TaVGe (I4/mmm) | MACE-MPA-0 (machine-learned potential) | lowest optical phonon frequency at Γ (imaginary shown as negative): 95.30 cm^-1